DFT results

rev-vdW-DF2 run on elementary step CH3NCH2* + O* → CH3NCH* + OH* on Mo(110) (remark: this method missed its lab check; a lower path, on which other bonds change too, may exist) finished: activation energy relative to the separately adsorbed reactants = 1.51 eV